{"compound": "gaseous phosphorus trifluoride (PF3)", "system": "P atom (bonded to 3 F), free molecule", "method": "r2SCAN+rVV10", "r(P-F) [Å]": 1.57}